Q: What does MACE-MPA-0 (machine-learned potential) give for Cu<sub>4</sub>Zn<sub>2</sub>SiGeS<sub>8</sub> (Amm2)?
A: The Hill-averaged shear modulus G<sub>H</sub> is 31.80 GPa, the isotropic Young's modulus in the Voigt–Reuss–Hill (VRH) scheme is 83.69 GPa, the highest zone-center phonon frequency of the computed cell is 450.6 cm⁻¹, the mixing enthalpy with respect to I-42m Cu<sub>2</sub>ZnGeS<sub>4</sub> and I-42m Cu<sub>2</sub>ZnSiS<sub>4</sub> is 2.321 meV/atom, the ν<sub>VRH</sub> is 0.316 and the longitudinal wave speed c<sub>L</sub> in a polycrystal is 5.370 km s⁻¹.